DFT results

Calculations on Sb migration by the interstitial mechanism in NbN (P-6m2) with r2SCAN (remark: not checked against measurements) yield an energy cost of the true interstitial over the most stable form, where it replaces a host atom on its site of 2.12 eV.
With optB86b-vdW on r²SCAN geometries, we obtain for diffusion of interstitial Nb in ruthenium monosilicide (Pm-3m, no. 221) (remark: not checked against measurements) an energy cost of the true interstitial over the most stable form, where it replaces a host atom on its site of 1.65 eV.